Calculated properties

According to r²SCAN, InNbO3 (R-3) has an adhesion work on the Pd(001) surface (r2SCAN meta-GGA) of 1.40 J/m^2, an interfacial energy with Pd(001) (r2SCAN) of 0.38 J/m^2 and a r2SCAN wetting ratio with Pd(001) of 0.40.

According to r²SCAN, ilmenite-type CuVO3 (R-3, no. 148) (partner: Pd(001), face: (0 1 2)) has an adhesion work on the Pd(001) surface (r2SCAN meta-GGA) of 1.07 J/m^2, a r2SCAN wetting ratio with Pd(001) of 0.31 and an interfacial energy with Pd(001) (r2SCAN) of 1.63 J/m^2.

According to r²SCAN, Sr2MgTeO6 (C2/m) has an adhesion work on the Pd(001) surface (r2SCAN meta-GGA) of 0.67 J/m^2, an interfacial energy with Pd(001) (r2SCAN) of 2.54 J/m^2 and a r2SCAN wetting ratio with Pd(001) of 0.19.

According to r²SCAN, cubic BaSr7Ti8O24 (Pm-3m, no. 221) has an adhesion work on the Pd(001) surface (r2SCAN meta-GGA) of 1.41 J/m^2 and a r2SCAN wetting ratio with Pd(001) of 0.40.

According to r²SCAN, monoclinic Ba2Cu2O3 (C2/m, no. 12) has an adhesion work on the Pd(001) surface (r2SCAN meta-GGA) of 1.00 J/m^2, an interfacial energy with Pd(001) (r2SCAN) of 1.13 J/m^2 and a r2SCAN wetting ratio with Pd(001) of 0.29.